Calculated properties

[RPBE//rev-vdW-DF2] reaction ZrF4(g) + 2 Si2H6(g) → ZrSi2(s) + 2 SiF2(g) + 6 H2(g) (remark: this method missed its lab check, putting depositions too far uphill): electronic contribution to the reaction energy = 2.56 eV, ΔG_rxn (200 °C, each gas at 1 bar) = -0.33 eV, ΔG_rxn (300 °C, each gas at 1 bar) = -0.88 eV, ΔG_rxn (400 °C, each gas at 1 bar) = -1.42 eV
[rev-vdW-DF2] conversion of one W(CH3)6(g) with 6 HCOOH(g) to W(s), releasing 12 CO(g) and 15 H2(g) (remark: this method missed its lab check, putting depositions too far uphill): electronic contribution to the reaction energy = 13.98 eV, ΔG_rxn (200 °C, each gas at 1 bar) = -1.96 eV, ΔG_rxn (300 °C, each gas at 1 bar) = -4.59 eV, ΔG_rxn (400 °C, each gas at 1 bar) = -7.23 eV
[RPBE//rev-vdW-DF2] the reaction Ti(N(CH3)2)3Cp(g) + 25/8 SiH2I2(g) → TiSi(s) + SiI4(g) + 3 CH3NCH2(g) + 5/2 C2H4(g) + 9/8 SiI2(g) + 17/8 H2(g) (remark: this method missed its lab check, putting depositions too far uphill): electronic contribution to the reaction energy = 4.18 eV, ΔG_rxn (200 °C, each gas at 1 bar) = -0.07 eV, ΔG_rxn (300 °C, each gas at 1 bar) = -0.89 eV, ΔG_rxn (400 °C, each gas at 1 bar) = -1.70 eV
[optB88-vdW//rev-vdW-DF2] the reaction MoBr4(g) + 6 SiH2I2(g) → MoSi2(s) + SiBr4(g) + 3 SiI4(g) + 6 H2(g) (remark: this method missed its lab check, putting depositions too far uphill): electronic contribution to the reaction energy = -3.32 eV, ΔG_rxn (200 °C, each gas at 1 bar) = -4.14 eV, ΔG_rxn (300 °C, each gas at 1 bar) = -4.28 eV, ΔG_rxn (400 °C, each gas at 1 bar) = -4.43 eV